First-principles data

clean Si(111)-2×2 with adatoms, band of the Si-Si stretch of SiH2 bonded to two Si (mixed with the Si-Si stretch of SiH3 bonded to Si; motion of the slab's own bonds; one mode per cell) at the reacting site after the step Si2H6(g) → Si2H5* + H* (at an adatom and the nearest rest atom (bare Si and bare Si)), simulation cell of 1.5 nm² | rev-vdW-DF2 (remark: the product may have lower forms) | ν̃_harm: 453 cm⁻¹